DFT results

the reaction SiHF3* → SiHF2* + F* on Mo/Si-terminated tetragonal MoSi2(110) / rev-vdW-DF2 (remark: it probably has a faster way to split) / F-Si distance in the transition state (breaking bond) 2.98 Å / magnitude of the transition state's imaginary frequency (rigid slab) 14 cm-1 / net Bader charge on the adsorbate in the transition state -1.00 e / zero-point correction to the forward barrier -0.04 eV
decomposition of SiFI₂* into SiI₂* and F* over Ni/Si-terminated NiSi(010) (lattice constants ordered b < a < c) / rev-vdW-DF2 (remark: further bonds break past the saddle) / F-Si distance in the transition state (breaking bond) 2.39 Å / magnitude of the transition state's imaginary frequency (rigid slab) 115 cm-1 / net Bader charge on the adsorbate in the transition state -0.88 e / zero-point correction to the forward barrier -0.03 eV